Simulation summary

- Ta₂Ru₄ZnSn in P4/mmm, No. 123, element: Sn: r2SCAN, harmonic square root of the one-axis MSD of tin atoms at 298 K calculated with the r²SCAN functional 0.054 Å